First-principles data

Calculations on monoclinic MnSnSe<sub>4</sub> [P2/m, #10] with DFT (LDA) yield a theoretical E<sub>g</sub> of 0.00 eV.